Calculated properties

polar orthorhombic (Pca21) ZrO2 with Sr on 6.25% of the cation sites and compensating vacancies on 3.12% of the O sites (zero pressure, one Zr30Sr2O62 SQS) was studied in DFT-PBEsol (remark: not checked against measurements), where its polycrystalline bulk modulus in the Hill approximation equals 188 GPa and its polycrystalline shear modulus in the Hill approximation equals 88 GPa.